PdSi (palladium monosilicide) in #62, rearranged defect that replaces one Pd with C / RPBE (remark: not checked against measurements; a lower pair with a displaced host atom isn't counted) / defect formation energy relative to the lowest-energy C site at the Pd-rich limit where a native defect becomes spontaneous 0.00 eV / defect formation energy relative to the lowest-energy C site at the Si-rich limit where a native defect becomes spontaneous 0.00 eV / relative formation energy of C (most stable site = 0) at chemical potentials midway between the two limits 0.00 eV